First-principles data

cobalt(III) phosphate (Pna2<sub>1</sub>) was studied in r2SCAN+U, where its constant-volume specific heat (Cv, 298 K) equals 0.639 kJ/(kg K).
BaAg<sub>4</sub>Te<sub>3</sub> (P4/mmm) was studied in r2SCAN+rVV10, where its constant-volume specific heat (Cv, 298 K) equals 0.207 kJ/(kg K).
Within r2SCAN+U, InVO(PO<sub>4</sub>) (P-1) is found to have a constant-volume specific heat (Cv, 298 K) of 0.494 kJ/(kg K).
Within r2SCAN, TlBS<sub>3</sub> (P2<sub>1</sub>/c) is found to have a constant-volume specific heat (Cv, 298 K) of 0.325 kJ/(kg K).
Within r2SCAN+rVV10, Ag<sub>2</sub>MgSnTe<sub>4</sub> (I-4) is found to have a constant-volume specific heat (Cv, 298 K) of 0.222 kJ/(kg K).
Within r2SCAN, barium gadolinium fluoride (C2/c) is found to have a constant-volume specific heat (Cv, 298 K) of 0.402 kJ/(kg K).
Within r2SCAN+rVV10, Sr<sub>3</sub>Te<sub>2</sub>S (P-3m1) is found to have a constant-volume specific heat (Cv, 298 K) of 0.264 kJ/(kg K).
Within r2SCAN, CuEr2B4O10 (P21/c, monoclinic) is found to have a constant-volume specific heat (Cv, 298 K) of 0.415 kJ/(kg K).